Computed values

We ran TM on a neutral Y-on-Al antisite in Y3PtAl3Si2 [P-62m] (27-atom cell, from the pure elements) (remark: doubtful: it includes the strain energy of another functional's geometry) and found that its E_form is 1.30 eV.

When a Sc atom occupying an Y lattice site (Sc_Y) in InRh2Y2 [C2/m] (1 out of 12) is calculated with SevenNet-l3i5 (machine-learned potential), the substitution energy is 0.17 eV.

When a (110)-oriented surface of CoTi4Zr [P4/mmm] (8.3 Å thick layer) is calculated with DFT (r2SCAN) (remark: doubtful), the near-Fermi-level density of states (DOS, window half-width ≈ 0.2 eV) is 0.921 states/eV per atom, the spin polarization around the Fermi energy is 4.86 % and the largest local magnetic moment (spin contribution) is 1.367 μB.

When Zr4RuAlC2 [P-6m2] is calculated with r²SCAN+SOC, the near-Fermi-level density of states (DOS, window half-width ≈ 0.2 eV) is 0.594 states/eV per atom.

We ran hybrid DFT (HSE06) on an Ag atom occupying a Ca lattice site (Ag_Ca) in K2NiF4-type Ca2SiO4 (1 out of 10) and found that its calculated widest DOS gap near the Fermi level E_F is 4.794 eV, its calculated E_LUMO − E_HOMO is 0.517 eV, its total spin magnetic moment of the cell is 1 μB and its largest local magnetic moment (spin contribution) is 0.385 μB.

We ran rev-vdW-DF2 on a neutral Sb vacancy (site 3 of 4) in Sb4SSe3Te2 [Cm] (30-atom cell, from the pure elements) and found that its E_form is 2.05 eV.

When Ga3Rh2Ru [P4/mmm] is calculated with DFT (r2SCAN), the heat of formation is -0.63 eV/atom.

When a (100)-oriented surface of Ir2SrGe2 [I4/mmm] (4.2 Å thick layer) is calculated with HISS, the work function is 4.18 eV.